Computed values

compound  space group  theory  remark  calculated band gap [eV]
rhombohedral Pm₇RhBr₁₂  R3̄, rhombohedral  hybrid DFT (HSE06)  4f levels left out  0.0